DFT results

Formula; Symmetry; Theory; Result
LiFeF6; P42nm; r2SCAN+U; "E_above_hull 9 meV atom⁻¹; density 3.20 g/cc"
Sr2ZnGeSi2; P63/mmc; DFT (r2SCAN); "zz component of the Zn electric-field-gradient tensor in its principal axis system 10.8 ×10²¹ V/m²; η of the EFG at Zn 0.00; size of the Zn NMR quadrupolar coupling CQ 32.0 MHz; highest zero-field quadrupole resonance frequency of the Zn nuclei 9.60 MHz; zz component of the Si electric-field-gradient tensor in its principal axis system -3.48 ×10²¹ V/m²; η of the EFG at Si 0.00"
Ca2OsO6; P42/mnm; r2SCAN shifted to the HSE06 gap; "index of refraction at 589 nm for light polarized perpendicular to the c-axis 2.90; index of refraction along c at a wavelength of 589 nm 2.73"
GaSe2; P-1; r2SCAN+rVV10; "G 13.9 GPa; elastic modulus (E) 34.8 GPa; Poisson's ratio ν 0.25; density 4.92 g/cc; bulk modulus B 19.2 GPa; A^U 3.9"
La3Rh2In3Ge; P-62m; DFT (r2SCAN); "⟨q_Bader⟩(La) 1.40 e; ⟨q_Bader⟩(Rh) -1.37 e; ⟨q_Bader⟩(In) -0.16 e; ⟨q_Bader⟩(Ge) -0.98 e"
Ni3AsP; P21/c; DFT (r2SCAN); "Ni 3d contribution to N(EF) in states per eV per Ni atom 0.37; As 4s contribution to N(EF) in states per eV per As atom 0.052; As 4p contribution to N(EF) in states per eV per As atom 0.29; P 3p contribution to N(EF) in states per eV per P atom 0.24"
LiBF4; P3121; DFT (r2SCAN); compression modulus 11 GPa
WFe6Al5; Cmmm; DFT (r2SCAN); "plasma frequency 2.32 eV; RMS Fermi velocity 2.23 ×10⁵ m/s; ρ0λ product 21.4 ×10⁻¹⁶ Ω m²; ωp,min 1.78 eV; largest principal plasma frequency 2.93 eV; resistivity scaling figure of merit ρλ for the best axis 13.2 ×10⁻¹⁶ Ω m²"
NbRhPdCu; I-4m2; DFT (r2SCAN); formation enthalpy -0.38 eV/atom
MoC3OS2Cl7; Pc; r2SCAN+U+rVV10; "electron effective mass for density of states calculations 4.3 m_e; effective density of states in the conduction band at room temperature 2.2e+20 per cm³; energy difference from the first conduction band to the next with the same spin 0.05 eV; energy offset to the CBM of the other spin channel 0.00 eV; hole effective mass 35 m_e; DOS effective mass m*_DOS (holes) 8.1 m_e"
SrYScTe4; P2/m; r2SCAN+rVV10; "electron effective mass for density of states calculations 0.74 m_e; effective density of states in the conduction band at room temperature 1.6e+19 per cm³; energy separation to the next conduction band 0.84 eV; hole effective mass 0.37 m_e; DOS effective mass m*_DOS (holes) 0.45 m_e; hole effective density of states (Nv) at room temperature 7.5e+18 per cm³"
Y2MgAg6; C2/m; DFT (r2SCAN); average volume per atom 20.4 Å³/atom